Calculated properties

## hydroxylated α-Al2O3(0001), with 15.3 bridging OH per nm², surface O atom (bonded to H and 2 Al, and to Zn of the adsorbate; 0.1 Å above the adsorbate-free surface's top heavy atom) beside the adsorbed product of the step O-H* + O-ZnEt* → (O)2Zn* + C2H6 (earlier: ZnEt2 binds at O-H and loses Et as C2H6), coverage 0.73 per nm²
r2SCAN ΔSCF on r2SCAN+rVV10 geometries results
remark: its lab check passed, but had no case like this; the product may have lower forms
core-level O 1s binding energy (from the vacuum level of the adsorbate-free surface, calibrated to one measured line): 537.01 eV
core-level O 1s binding-energy shift (relative to the substrate's own line): 2.77 eV
initial-state part of the O 1s shift (relative to the substrate's own line): 2.09 eV
final-state (screening) part of the O 1s shift (relative to the substrate's own line): 0.68 eV

## amorphous HfO2 surface at a coverage of 6.7 OH per nm², O atom (in C9H21O3Ti; bonded to C and Ti; accepting an H bond from O; one of 2 alike) of the adsorbed product of the step O-H* + Ti(OiPr)4 → O-Ti(OiPr)3* + iPrOH, 0.84 nm⁻² coverage
HSE06 ΔSCF on r2SCAN+rVV10 geometries results
remark: its lab check passed, but had no case like this; one small patch, and a learned potential made the glass; the product may have lower forms
core-level O 1s binding energy (from the vacuum level of the adsorbate-free surface, calibrated to one measured line): 535.32 eV
core-level O 1s binding-energy shift (relative to the substrate's own line): 0.97 eV

## amorphous InGaZnO4 surface at a coverage of 6.9 OH per nm², surface O atom (bonded to Ga and In, and to Zn of the adsorbate; 0.4 Å below the adsorbate-free surface's top heavy atom; one of 2 alike) beside the adsorbed product of the step O-H* + O-ZnEt* → (O)2Zn* + C2H6 (earlier: ZnEt2 binds at O-H and loses Et as C2H6), 0.86 nm⁻² coverage
r2SCAN ΔSCF on r2SCAN+rVV10 geometries results
remark: its lab check passed, but had no case like this; one small patch, and a learned potential made the glass; the surface is metastable, as it has a lower form; the product may have lower forms
core-level O 1s binding energy (from the vacuum level of the adsorbate-free surface, calibrated to one measured line): 534.96 eV
core-level O 1s binding-energy shift (relative to the substrate's own line): 0.41 eV
initial-state part of the O 1s shift (relative to the substrate's own line): 0.15 eV
final-state (screening) part of the O 1s shift (relative to the substrate's own line): 0.26 eV

## bare anatase TiO2(101), surface O atom (bonded to 2 Ti, and to Al of the adsorbate; level with the adsorbate-free surface's top heavy atom) beside intact adsorbed AlMe2Cl, coverage 0.86 per nm²
HSE06 ΔSCF on r2SCAN+rVV10 geometries results
remark: its lab check passed, but had no case like this
core-level O 1s binding energy (from the vacuum level of the adsorbate-free surface, calibrated to one measured line): 536.11 eV
core-level O 1s binding-energy shift (relative to the substrate's own line): 0.46 eV

## hydroxylated (0001) surface of wurtzite ZnO with 5.6 bridging OH groups per nm², surface O atom (bonded to H and Zn, and to Sn of the adsorbate; donating an H bond to O; 0.5 Å above the adsorbate-free surface's top heavy atom) beside the adsorbed product of the step O-Sn(NMe2)3* + H2O → O-Sn(NMe2)2(OH)* + HNMe2 (earlier: Sn(NMe2)4 binds at O-H and loses NMe2 as HNMe2), 0.92 nm⁻² coverage
HSE06 ΔSCF on r2SCAN+rVV10 geometries results
remark: its lab check passed, but had no case like this; the slab has an unscreened polarization field; the slab's own field lowers the top's lines by roughly 0.2 eV against the substrate's; the product may have lower forms
core-level O 1s binding energy (from the vacuum level of the adsorbate-free surface, calibrated to one measured line): 534.50 eV
core-level O 1s binding-energy shift (relative to the substrate's own line): 1.38 eV

## α-cristobalite SiO2(101) slab with single (Q3) silanols at a coverage of 4.9 nm⁻², O atom (in H2IO3Si; bonded to O and Si) of the adsorbed product of the step O-SiH2I* + O3 → O-SiHI(OOOH)* (earlier: SiH2I2 binds at O-H and loses I as HI), 0.61 nm⁻² coverage
PBEsol ΔSCF on r2SCAN+rVV10 geometries results
remark: its lab check passed, but had no case like this; the product may have lower forms
core-level O 1s binding energy (from the vacuum level of the adsorbate-free surface, calibrated to one measured line): 538.95 eV
core-level O 1s binding-energy shift (relative to the substrate's own line): 1.00 eV

## hydroxylated hexagonal La2O3(0001) (10.0 OH/nm²), surface O atom (bonded to 4 La; 3.1 Å below the adsorbate-free surface's top heavy atom) beside intact adsorbed HCOOH, 0.83 nm⁻² coverage
HSE06 ΔSCF on r2SCAN+rVV10 geometries results
remark: its lab check passed, but had no case like this; one of several forms of this termination; the surface is metastable, as it has a lower form; at best metastable, as a reacted form is lower; a bond of the surface opens; a little less sure, as it converged slowly
core-level O 1s binding energy (from the vacuum level of the adsorbate-free surface, calibrated to one measured line): 531.72 eV

## hydroxylated monoclinic ZrO2(-111) surface (4.5 bridging OH/nm²), surface O atom (bonded to H and Zr, and to Si of the adsorbate; 0.4 Å above the adsorbate-free surface's top heavy atom) beside intact adsorbed SiF4, 0.75 nm⁻² coverage
PBEsol ΔSCF on r2SCAN+rVV10 geometries results
remark: its lab check passed, but had no case like this; a bond of the surface opens
core-level O 1s binding energy (from the vacuum level of the adsorbate-free surface, calibrated to one measured line): 537.29 eV
core-level O 1s binding-energy shift (relative to the substrate's own line): 2.46 eV

## O(2×2)/Ru(0001) surface with hcp-site O at 1/4 ML coverage, O atom (bonded to H and C; donating an H bond to O) of intact adsorbed 2,2,6,6-tetramethyl-3,5-heptanedione (enol), 0.57 nm⁻² coverage
r2SCAN ΔSCF on r2SCAN+rVV10 geometries results
remark: its lab check passed, but had no case like this
core-level O 1s binding energy (from the Fermi level, calibrated to one measured line): 532.76 eV

## amorphous Ta2O5 with 4.7 OH per nm², O atom (in C6H19N3OTa; bonded to H and Ta; accepting an H bond from O, donating an H bond to O) of the adsorbed product of the step O-Ta(NMe2)4* + H2O → O-Ta(NMe2)3(OH)* + HNMe2 (earlier: Ta(NMe2)5 binds at O-H and loses NMe2 as HNMe2), coverage 0.79 per nm²
r2SCAN ΔSCF on r2SCAN+rVV10 geometries results
remark: its lab check passed, but had no case like this; one small patch, and a learned potential made the glass; the surface is metastable, as it has a lower form; the product may have lower forms
core-level O 1s binding energy (from the vacuum level of the adsorbate-free surface, calibrated to one measured line): 535.98 eV
core-level O 1s binding-energy shift (relative to the substrate's own line): 0.75 eV
initial-state part of the O 1s shift (relative to the substrate's own line): -0.25 eV
final-state (screening) part of the O 1s shift (relative to the substrate's own line): 1.00 eV

## hydroxylated bixbyite In2O3(111), with 3.4 bridging OH per nm², O atom (in CH4InO; bonded to H and In; accepting an H bond from O) of the adsorbed product of the step O-InMe2* + H2O → O-InMe(OH)* + CH4 (earlier: InMe3 binds at O-H and loses Me as CH4), coverage 0.56 per nm²
HSE06 ΔSCF on r2SCAN+rVV10 geometries results
remark: its lab check passed, but had no case like this; the product may have lower forms
core-level O 1s binding energy (from the vacuum level of the adsorbate-free surface, calibrated to one measured line): 535.79 eV
core-level O 1s binding-energy shift (relative to the substrate's own line): 1.97 eV